First-principles data

We ran ωB97X-D3(BJ) on gaseous MoH(EtCp)2I and found that its magnitude of the dipole moment is 5.47 D.

When gaseous YCp2I is calculated with ωB97X-D3(BJ), the magnitude of the dipole moment is 4.20 D.

We ran ωB97X-D3(BJ) on gaseous Mo(CH2CHCH2)3I and found that its magnitude of the dipole moment is 4.50 D.

When gaseous Zr(OH)2Cl2 is calculated with ωB97X-D3(BJ), the magnitude of the dipole moment is 3.94 D.